CCSD(T)//ωB97X-D3(BJ) predicts that the electron-induced loss of a singly charged fluorine cation from gas-phase SiH2F2 leaving neutral SiH2F and 2 free electrons (remark: not checked against measurements) has a thermochemical threshold energy at 0 K of 24.18 eV.
CCSD(T)//ωB97X-D3(BJ) gives the gas-phase dissociative ionization e⁻ + SiH(NHMe) → Si(NHMe) + H⁺ + 2 e⁻ (remark: not checked against measurements) a thermochemical threshold energy at 0 K of 16.82 eV.
r²SCAN-D4//ωB97X-D3(BJ) predicts that the gas-phase dissociative ionization e⁻ + Pd(allyl)H → PdH + allyl⁺ + 2 e⁻ (remark: not checked against measurements) has a thermochemical threshold energy at 0 K of 10.51 eV.
PBE0-D3(BJ)//ωB97X-D3(BJ) predicts that the electron-induced heterolytic cleavage CF3O → CF3⁺ + O⁻ in the gas phase (parent molecule: trifluoromethoxy radical) (remark: not checked against measurements) has a thermochemical threshold energy at 0 K of 11.89 eV.